clean InP(111)A-2×2, neutral C atom on P's site, 1.80 nm² cell | r2SCAN+rVV10 (remark: a carrier lies partly on the slab's underside) | mean length of the C atom's bonds to the host (in the second atomic layer (a threefold site)) 2.16 Å | ⟨d(C–host)⟩, layer 4 2.21 angstrom | mean distance from carbon in the sixth atomic layer to its bonded host neighbours 2.21 angstrom